DFT results

Ge dangling bond back-bonded to two Ge and one O near the GeO$_{2}$/Ge(001) interface, 0.9 Å into the Ge from interface 1, total charge 0, reaction: Ge• + HF → Ge-F + H | HISS (remark: one path at one site in one model; the path dips below its end; not checked against measurements) | energy of the final state relative to the neutral dangling bond alone and HF in the gas: 1.41 eV